{"formula": "α-Al₂O₃", "sg": "R-3c, #167", "case": "Ge–Zn complex (GeAl–ZnAl), charge -1, spin 1/2, about C3 symmetry, nucleus: Zn with 6 O at 1.93 to 2.22 Å, part of the defect, 2.8 Å from the atom with the most spin", "xc": "DD-PBE0 on HSE06 geometries", "remark": "this charge is never the stable one", "quadrupole coupling eQVzz/h of ⁶⁷Zn [MHz]": 20.8, "net spin on the atom (in its Voronoi cell) [electrons]": -0.001}
{"formula": "overall reaction 5 TiF₄(g) + 13 SiH₃N(CH₃)₂(g) → Ti₅Si₃(s) + 13 CH₃NCH₂(g) + 10 SiF₂(g) + 26 H₂(g)", "xc": "ωB97M(2) with measured sublimation enthalpies and rev-vdW-DF2's formation energy of the solid", "remark": "the same calculation in ωB97M-V missed its lab check", "reaction enthalpy at 298 K [eV]": 26.16}